Simulation summary

1. Mo2Re(100) slab in No. 69, 6.2 Å film: PET-OMAD-S (machine-learned potential) specific surface energy 3.38 J/m2
2. NbMoS2Se2 in No. 187: PBE+D3(BJ) (remark: doubtful) electronic density of states near the Fermi level (within about 0.4 eV) 0.422 states/eV per atom
3. CoNbO4(001) slab in No. 12, 12.2 Å film: PBEsol specific surface energy 1.12 J/m2
4. Pt4S2Se3Te3 in P3m1: PBE+D3(BJ) (remark: doubtful: it relaxed to a cell whose proportions differ from the given one's by over 8%) ΔH_f -0.36 eV atom⁻¹